An O atom (bonded to 3 Cu of the surface) of adsorbed atomic O on bare Cu(111) (coverage 1.14 per nm²) was studied in r2SCAN+rVV10, where its O(adsorbate)-Cu(surface) bond distance equals 1.87 angstrom and its height z (z = 0 at the top heavy atom of the adsorbate-free surface) equals 1.2 angstrom.